{"compound": "rock-salt MnN", "space_group": "Fm-3m", "system": "Bi substituting for Mn, 1 in 16", "method": "SCAN+rVV10", "remark": "not the ground state", "DOS within ~0.4 eV of E_F [states/eV per atom]": 0.354, "spin polarization near the Fermi level [%]": 42.97, "largest local spin magnetic moment μ_spin [μB]": 3.760}
{"compound": "Sb4Se3Te3", "space_group": "Immm", "system": "(010)-oriented surface, thickness t = 9.1 Å", "method": "BLYP", "DOS within ~0.2 eV of E_F [states/eV per atom]": 0.569}